Task: estimate the SOGGA result for AgSbH<sub>6</sub> (P4/mmm, No. 123) (P4/mmm ordering, 67% unlike pairs).
Answer: mean atomic volume 12.8 Å³/atom

Task: estimate the r²SCAN result for Lu4CuIn3 (P4/mmm).
Answer: mean atomic volume 23.3 Å³/atom